Computed values

IrMn$_{2}$O$_{4}$ (Cmmm) / PBEsol / volume 11 Å³/atom
tantalum triselenide (P2$_{1}$/m), free-standing 2D crystal, 1 monolayer / mBEEF / density of states within about 0.2 eV of the Fermi level 0.119 states/eV per atom